Na2Si2O5 glass, reaction Si-O + H2O → Si-OH + H-O of one molecule with one Si-O bond, at one 1.57 Å bond picked for a low transition state, with the attacked Si bonded to 4 O, and the leaving O to 1 Si and 3 Na at angles of 119°, 119° and 120° to the bond
functional: r²SCAN on r²SCAN+rVV10 geometries
remark: barely checked against measurements; a learned potential made the glass; other bonds change too; probably about 0.2 eV too low, to judge by coupled cluster on molecules; the search is unsure in glasses with a metal; the attacked bond doesn't fully break
barrier height ΔE‡ relative to the infinitely separated molecule and glass: 0.19 eV

gas-phase reaction CoCp2 + Si(OH)4 → Co(OSi(OH)3)Cp + CpH, second reactant: a molecular model of a silanol, in a model with no Si-H; surface modeled: silica
functional: ωB97M-V//ωB97X-D3(BJ)
remark: not checked against measurements; the saddle lies below the separated products
enthalpy of activation at 298 K relative to the separated reactants on the quartet path: 50.3 kJ/mol